Crystal  Case  Theory  Remark  Apparent activation energy relative to the gas-phase reactant [eV]
cleavage of N₂H₄* to 2 NH₂* on Rh(111) at 1.9 EtCp nm⁻² precoverage  A = 1.57 nm²  rev-vdW-DF2  this method missed its lab check on clean surfaces' barriers; any barrier to entering the layer is left out  -0.69
reaction MoH2Cp2* → MoH2(cyclo[CCHCHCHCH])(Cp)* + H* on Mo(321) precovered with 10.8 O per nm²  A = 1.67 nm²  RPBE//rev-vdW-DF2  the barrier may be too low, as DFT didn't follow the whole path; the path may rise further; only an estimate, as no saddle converged  1.41
the reaction HCHO* → HCO* + H* on Ru(0001) precovered with 0.6 cymene per nm²  1.59 nm² cell, cymene: p-cymene  RPBE//rev-vdW-DF2  any barrier to entering the layer is left out  -0.40
reaction (CH3)2NNH2* → N(CH3)2* + NH2* on Ir(111) precovered with 2.5 Me-amd per nm²  1.61 nm² cell, Me-amd: N,N'-dimethylacetamidinate  r2SCAN+rVV10//rev-vdW-DF2  the same calculation in rev-vdW-DF2 missed its lab check on clean surfaces' barriers; any barrier to entering the layer is left out  -1.10